Calculated properties

At the DFT-LDA level, I substituting for Te in Sc4CuTe (space group P21/m) (1 in 4) (remark: doubtful: it includes the strain energy of another functional's geometry) shows a substitution energy E_sub of 0.86 eV.

According to DFT-LDA, B substituting for N (BN) in N1 Ni3 Zn1 (space group Pm-3m, cubic) (substitution level 1/8) (remark: doubtful: it includes the strain energy of another functional's geometry) has a substitution energy E_sub of 0.95 eV.

At the r2SCAN+SOC level, Ga substituting for Si (GaSi) in In1 La2 Si2 (space group P4/mbm, tetragonal) (substitution level 1/12) (remark: doubtful: it includes the strain energy of another functional's geometry) shows a substitution energy E_sub of 0.06 eV.

According to DFT (r2SCAN), Sb substituting for Zn (SbZn) in orthorhombic zinc silicon nitride (space group Pna21, orthorhombic) (substitution level 1/8) has a substitution energy E_sub of 5.74 eV.

At the PET-OMat-S (machine-learned potential) level, Sb substituting for Te (SbTe) (site 1 of 5) in Hg1 Pb7 Te8 (space group Pmmm, orthorhombic) (substitution level 1/16) shows a substitution energy E_sub of 1.35 eV.

According to DFT (r2SCAN), Bi substituting for Si in Mg2GeSiN4 (space group Pmn21) (1 in 4) has a substitution energy E_sub of 6.58 eV.

According to r2SCAN+rVV10, Zr substituting for Hf (ZrHf) (6-fold site) in Hf3 Ni4 Si4 (space group Immm, orthorhombic) (substitution level 1/9) has a substitution energy E_sub of -0.32 eV.

According to DFT (PBEsol), Ga substituting for In (GaIn) in Au6 In1 (space group P4/mmm, tetragonal) (substitution level 1/4) has a substitution energy E_sub of 0.08 eV.

According to r2SCAN+rVV10, B substituting for Si (BSi) in Cu2 Mn1 Se4 Si1 (space group I-42m, tetragonal) (substitution level 1/4) has a substitution energy E_sub of 1.10 eV.

According to AM05, Cr substituting for Al (CrAl) (4-fold site) in rhombohedral tetraaluminium tricarbide (substitution level 1/36) (remark: doubtful: it includes the strain energy of another functional's geometry) has a substitution energy E_sub of 2.40 eV.

According to hybrid DFT (HSE06), Mg substituting for In (MgIn) in Ag1 In3 Ir1 Pd1 Y3 (space group P3, trigonal) (substitution level 1/9) has a substitution energy E_sub of 0.57 eV.

At the TM level, W substituting for Pt (next to 3 Pt and 3 Te) in Pt2Te3 (space group C2/m) (1 in 12) (remark: doubtful: it includes the strain energy of another functional's geometry) shows a substitution energy E_sub of 1.92 eV.